PBEsol gives ordered Mg0.25Cd0.75S0.25Se0.75 (space group Cm, No. 8) a calculated largest eigenvalue gap in the neighborhood of the Fermi level of 1.000 eV and a calculated electronic gap between occupied and empty levels of 1.000 eV.